Q: What does r2SCAN give for the (010) surface of Pb4SnSe2Te3 (C2/m) (8.9 Å film)?
A: The E_vac − E_VBM is 4.79 eV.